Calculated properties

| Formula | Symmetry | Method | Field gradient Vzz (Zr) [×10²¹ V/m²] | Field gradient's asymmetry (Zr) | Quadrupole coupling size (Zr) [MHz] | Highest NQR line (Zr) [MHz] | Field gradient Vzz (O) [×10²¹ V/m²] | Field gradient's asymmetry (O) |
|---|---|---|---|---|---|---|---|---|
| ZrCs3OF5 | I4mm, #107 | DFT (r2SCAN) | -10.8 | 0.00 | 45.9 | 13.8 | -5.24 | 0.00 |